Calculated properties

| crystal | space group | functional | result |
|---|---|---|---|
| orthorhombic scandium nickel germanide (Sc9Ni5Ge8) | No. 71 | DFT-r2SCAN | square root of the per-axis mean-square displacement (MSD) of Sc at 298 K 0.080 angstrom; square root of the per-axis mean-square displacement (MSD) of Ni at 298 K 0.091 angstrom; square root of the per-axis mean-square displacement (MSD) of Ge at 298 K 0.077 angstrom |
| monoclinic MgO6TeZn2 | No. 15 | DFT-r2SCAN | square root of the per-axis mean-square displacement (MSD) of Mg at 298 K 0.090 angstrom; square root of the per-axis mean-square displacement (MSD) of Zn at 298 K 0.092 angstrom; square root of the per-axis mean-square displacement (MSD) of Te at 298 K 0.067 angstrom; square root of the per-axis mean-square displacement (MSD) of O at 298 K 0.091 angstrom |
| Np2Se5 | P42/nmc | DFT-r2SCAN | square root of the per-axis mean-square displacement (MSD) of Np at 298 K 0.090 angstrom; square root of the per-axis mean-square displacement (MSD) of Se at 298 K 0.094 angstrom |
| antifluorite diiridium phosphide | - | DFT-r2SCAN | square root of the per-axis mean-square displacement (MSD) of Ir at 298 K 0.062 angstrom; square root of the per-axis mean-square displacement (MSD) of P at 298 K 0.061 angstrom |